| Crystal | Symmetry | Method | Result |
|---|---|---|---|
| CaLaF5 | C2/c | r²SCAN | Vzz at the Ca nucleus 2.07 ×10²¹ V/m²; quadrupole asymmetry parameter for calcium 0.33; modulus of the calcium nuclear quadrupole coupling e²Qq/h 2.04 MHz; highest ν_NQR(Ca) 0.433 MHz; Vzz at the La nucleus 15.4 ×10²¹ V/m²; quadrupole asymmetry parameter for lanthanum 0.36 |
| La2Y3In4 | P2_1/c | r²SCAN | Vzz at the La nucleus 4.96 ×10²¹ V/m²; quadrupole asymmetry parameter for lanthanum 0.28; modulus of the lanthanum nuclear quadrupole coupling e²Qq/h 24.7 MHz; highest ν_NQR(La) 5.25 MHz |
| Ca2Ni5Zn12 | R-3m | r²SCAN | Vzz at the Ca nucleus 0.52 ×10²¹ V/m²; quadrupole asymmetry parameter for calcium 0.00; modulus of the calcium nuclear quadrupole coupling e²Qq/h 0.514 MHz; highest ν_NQR(Ca) 0.110 MHz |
| Mo2Pd4Pt3 | P-1 | r²SCAN | Vzz at the Mo nucleus -5.23 ×10²¹ V/m²; quadrupole asymmetry parameter for molybdenum 0.62; modulus of the molybdenum nuclear quadrupole coupling e²Qq/h 2.78 MHz; highest ν_NQR(Mo) 0.784 MHz |
| TlBaVSe4 | P21/m | r²SCAN+rVV10 | Vzz at the V nucleus -1.36 ×10²¹ V/m²; quadrupole asymmetry parameter for vanadium 0.20; modulus of the vanadium nuclear quadrupole coupling e²Qq/h 1.71 MHz; highest ν_NQR(V) 0.365 MHz |
| NdAuGe | P6_3mc | r²SCAN | Vzz at the Ge nucleus -1.71 ×10²¹ V/m²; quadrupole asymmetry parameter for germanium 0.00; modulus of the germanium nuclear quadrupole coupling e²Qq/h 8.09 MHz; highest ν_NQR(Ge) 1.35 MHz |
| ordered Zr0.5Ti2.5Zn2 | P4/mmm | r²SCAN | Vzz at the Zr nucleus -3.23 ×10²¹ V/m²; quadrupole asymmetry parameter for zirconium 0.00; modulus of the zirconium nuclear quadrupole coupling e²Qq/h 13.7 MHz; highest ν_NQR(Zr) 4.12 MHz |
| PtGeS4 | P2/m | r²SCAN+rVV10 | Vzz at the Ge nucleus -3.52 ×10²¹ V/m²; quadrupole asymmetry parameter for germanium 0.59; modulus of the germanium nuclear quadrupole coupling e²Qq/h 16.7 MHz; highest ν_NQR(Ge) 2.70 MHz |
| CaWN3 | C2/m | r²SCAN | Vzz at the Ca nucleus 3.78 ×10²¹ V/m²; quadrupole asymmetry parameter for calcium 0.58; modulus of the calcium nuclear quadrupole coupling e²Qq/h 3.73 MHz; highest ν_NQR(Ca) 0.770 MHz; Vzz at the W nucleus 14.6 ×10²¹ V/m²; quadrupole asymmetry parameter for tungsten 0.65 |
| PaON | Pnma | r²SCAN | Vzz at the Pa nucleus 12.5 ×10²¹ V/m²; quadrupole asymmetry parameter for protactinium 0.96; Vzz at the O nucleus 0.34 ×10²¹ V/m²; quadrupole asymmetry parameter for oxygen 0.70; modulus of the oxygen nuclear quadrupole coupling e²Qq/h 0.210 MHz; highest ν_NQR(O) 0.058 MHz |
| InSn3Se4 | P4/mmm | r²SCAN+rVV10 | Vzz at the In nucleus 0.45 ×10²¹ V/m²; quadrupole asymmetry parameter for indium 0.00; modulus of the indium nuclear quadrupole coupling e²Qq/h 8.33 MHz; highest ν_NQR(In) 1.39 MHz |
| V2Fe2Co2GaAl | P-4m2 | r²SCAN | Vzz at the Ga nucleus -0.34 ×10²¹ V/m²; quadrupole asymmetry parameter for gallium 0.58; modulus of the gallium nuclear quadrupole coupling e²Qq/h 1.39 MHz; highest ν_NQR(Ga) 0.733 MHz; Vzz at the Al nucleus 0.04 ×10²¹ V/m²; quadrupole asymmetry parameter for aluminum 0.22 |
| Sc6Os7Al16 | Fm-3m | r²SCAN | Vzz at the Sc nucleus 5.83 ×10²¹ V/m²; quadrupole asymmetry parameter for scandium 0.00; modulus of the scandium nuclear quadrupole coupling e²Qq/h 31.0 MHz; highest ν_NQR(Sc) 6.65 MHz |
| SrCd3Br8 | R-3m | r²SCAN+rVV10 | Vzz at the Sr nucleus 1.92 ×10²¹ V/m²; quadrupole asymmetry parameter for strontium 0.00; modulus of the strontium nuclear quadrupole coupling e²Qq/h 14.2 MHz; highest ν_NQR(Sr) 2.36 MHz; Vzz at the Cd nucleus 2.32 ×10²¹ V/m²; quadrupole asymmetry parameter for cadmium 0.82 |
| Cu6TiNbTe8 | P-4m2 | r²SCAN+rVV10 | Vzz at the Ti nucleus 0.05 ×10²¹ V/m²; quadrupole asymmetry parameter for titanium 0.00; modulus of the titanium nuclear quadrupole coupling e²Qq/h 0.326 MHz; highest ν_NQR(Ti) 0.070 MHz; Vzz at the Nb nucleus 0.17 ×10²¹ V/m²; quadrupole asymmetry parameter for niobium 0.00 |
| Sc2NiGe2 | P4/mbm | r²SCAN | Vzz at the Sc nucleus -1.87 ×10²¹ V/m²; quadrupole asymmetry parameter for scandium 0.05; modulus of the scandium nuclear quadrupole coupling e²Qq/h 9.97 MHz; highest ν_NQR(Sc) 2.14 MHz; Vzz at the Ni nucleus -6.24 ×10²¹ V/m²; quadrupole asymmetry parameter for nickel 0.00 |
| MnSnWO6 | P-31c | r²SCAN+U | Vzz at the Mn nucleus 1.05 ×10²¹ V/m²; quadrupole asymmetry parameter for manganese 0.00; modulus of the manganese nuclear quadrupole coupling e²Qq/h 8.35 MHz; highest ν_NQR(Mn) 2.50 MHz; Vzz at the Sn nucleus 4.34 ×10²¹ V/m²; quadrupole asymmetry parameter for tin 0.00 |
| K3CuP2S7 | P2_1/c | r²SCAN+rVV10 | Vzz at the Cu nucleus 8.80 ×10²¹ V/m²; quadrupole asymmetry parameter for copper 0.01; modulus of the copper nuclear quadrupole coupling e²Qq/h 46.8 MHz; highest ν_NQR(Cu) 23.4 MHz |
| Eu4As2O | I4/mmm | r²SCAN+rVV10 | Vzz at the As nucleus -5.91 ×10²¹ V/m²; quadrupole asymmetry parameter for arsenic 0.00; modulus of the arsenic nuclear quadrupole coupling e²Qq/h 44.5 MHz; highest ν_NQR(As) 22.2 MHz; Vzz at the O nucleus 4.36 ×10²¹ V/m²; quadrupole asymmetry parameter for oxygen 0.00 |
| LiCdWF8 | I-4 | r²SCAN+U | Vzz at the Li nucleus 0.198 ×10²¹ V/m²; quadrupole asymmetry parameter for lithium 0.00; modulus of the lithium nuclear quadrupole coupling e²Qq/h 0.191 MHz; highest ν_NQR(Li) 0.096 MHz; Vzz at the Cd nucleus -2.95 ×10²¹ V/m²; quadrupole asymmetry parameter for cadmium 0.00 |
| C14H8Cl2N2O | P-1 | r²SCAN+rVV10 | Vzz at the O nucleus 16.8 ×10²¹ V/m²; quadrupole asymmetry parameter for oxygen 0.20; modulus of the oxygen nuclear quadrupole coupling e²Qq/h 10.4 MHz; highest ν_NQR(O) 3.09 MHz |
| CaPdAu11 | C2/m | r²SCAN | Vzz at the Ca nucleus 0.91 ×10²¹ V/m²; quadrupole asymmetry parameter for calcium 0.66; modulus of the calcium nuclear quadrupole coupling e²Qq/h 0.893 MHz; highest ν_NQR(Ca) 0.183 MHz; Vzz at the Pd nucleus 4.62 ×10²¹ V/m²; quadrupole asymmetry parameter for palladium 0.96 |
| Nb6Mo5Pd | Immm | r²SCAN | Vzz at the Pd nucleus 1.62 ×10²¹ V/m²; quadrupole asymmetry parameter for palladium 0.06; modulus of the palladium nuclear quadrupole coupling e²Qq/h 25.9 MHz; highest ν_NQR(Pd) 7.76 MHz |
| Hf4NbC5 | R-3m | r²SCAN | Vzz at the Nb nucleus -3.00 ×10²¹ V/m²; quadrupole asymmetry parameter for niobium 0.00; modulus of the niobium nuclear quadrupole coupling e²Qq/h 23.2 MHz; highest ν_NQR(Nb) 3.87 MHz |
| TlBrO4 | Pnma | r²SCAN | Vzz at the Tl nucleus -3.05 ×10²¹ V/m²; quadrupole asymmetry parameter for thallium 0.06; Vzz at the Br nucleus -0.49 ×10²¹ V/m²; quadrupole asymmetry parameter for bromine 0.35; modulus of the bromine nuclear quadrupole coupling e²Qq/h 3.65 MHz; highest ν_NQR(Br) 1.86 MHz |
| NaLiTa2Se4 | P-3m1 | r²SCAN | Vzz at the Na nucleus -0.76 ×10²¹ V/m²; quadrupole asymmetry parameter for sodium 0.00; modulus of the sodium nuclear quadrupole coupling e²Qq/h 1.91 MHz; highest ν_NQR(Na) 0.956 MHz; Vzz at the Li nucleus -0.048 ×10²¹ V/m²; quadrupole asymmetry parameter for lithium 0.00 |
| LiTlThCl6 | P-31c | r²SCAN+rVV10 | Vzz at the Li nucleus -0.018 ×10²¹ V/m²; quadrupole asymmetry parameter for lithium 0.00; modulus of the lithium nuclear quadrupole coupling e²Qq/h 0.018 MHz; highest ν_NQR(Li) 0.009 MHz; Vzz at the Tl nucleus -1.39 ×10²¹ V/m²; quadrupole asymmetry parameter for thallium 0.00 |
| BaYAlSe4 | P2_1/m | r²SCAN+rVV10 | Vzz at the Ba nucleus -6.68 ×10²¹ V/m²; quadrupole asymmetry parameter for barium 0.11; modulus of the barium nuclear quadrupole coupling e²Qq/h 38.1 MHz; highest ν_NQR(Ba) 19.1 MHz; Vzz at the Y nucleus 6.45 ×10²¹ V/m²; quadrupole asymmetry parameter for yttrium 0.92 |
| Pt3GaB | P2_1/m | r²SCAN | Vzz at the Ga nucleus 8.85 ×10²¹ V/m²; quadrupole asymmetry parameter for gallium 0.79; modulus of the gallium nuclear quadrupole coupling e²Qq/h 36.6 MHz; highest ν_NQR(Ga) 20.1 MHz; Vzz at the B nucleus 0.74 ×10²¹ V/m²; quadrupole asymmetry parameter for boron 0.41 |
| Na3Cd2SbS6 | C2/m | r²SCAN | Vzz at the Cd nucleus 1.71 ×10²¹ V/m²; quadrupole asymmetry parameter for cadmium 0.39; Vzz at the Sb nucleus -1.70 ×10²¹ V/m²; quadrupole asymmetry parameter for antimony 0.61; modulus of the antimony nuclear quadrupole coupling e²Qq/h 22.3 MHz; highest ν_NQR(Sb) 6.30 MHz |
| Ca2Zn3Ge | Pmc21 | r²SCAN | Vzz at the Ge nucleus 4.20 ×10²¹ V/m²; quadrupole asymmetry parameter for germanium 0.44; modulus of the germanium nuclear quadrupole coupling e²Qq/h 19.9 MHz; highest ν_NQR(Ge) 3.26 MHz |
| Cs3LaF7 | Cm | r²SCAN | Vzz at the La nucleus 9.60 ×10²¹ V/m²; quadrupole asymmetry parameter for lanthanum 0.76; modulus of the lanthanum nuclear quadrupole coupling e²Qq/h 47.8 MHz; highest ν_NQR(La) 9.62 MHz |